When Mg$_{2}$NbN$_{3}$ (magnesium niobium nitride) in Cmcm, orthorhombic is calculated with DFT-r2SCAN, the computed minimum vertical gap between the valence and conduction bands is 2.08 eV. When CdZrF$_{6}$ (cadmium zirconium fluoride) in Fm-3m, cubic is calculated with PBE0, the computed minimum vertical gap between the valence and conduction bands is 9.31 eV, the ρ$_{calc}$ is 3.46 g/cc and the energy relative to competing phases is -37 meV per atom. When CdCo$_{2}$F$_{6}$ (cadmium cobalt fluoride) in Immm, orthorhombic is calculated with r2SCAN+rVV10, the computed minimum vertical gap between the valence and conduction bands is 2.70 eV. We ran r2SCAN+U+rVV10 on KMnCl$_{3}$ (potassium manganese chloride) in I4/mcm, tetragonal and found that its computed minimum vertical gap between the valence and conduction bands is 4.61 eV. When As$_{2}$S$_{4}$Sr in P1, triclinic is calculated with DFT-HSE06, the computed minimum vertical gap between the valence and conduction bands is 2.94 eV. We ran r2SCANh on F$_{2}$HgK$_{4}$O$_{2}$ in I4/mmm, tetragonal and found that its computed minimum vertical gap between the valence and conduction bands is 3.44 eV and its ρ$_{calc}$ is 3.93 g/cc. We ran DFT-HSE06 on LiCuTiBr$_{6}$ (lithium copper titanium bromide) in P1, triclinic and found that its computed minimum vertical gap between the valence and conduction bands is 1.95 eV. We ran r2SCAN+U on Cl in Cmce, orthorhombic (spin-paired calculation) and found that its computed minimum vertical gap between the valence and conduction bands is 2.64 eV.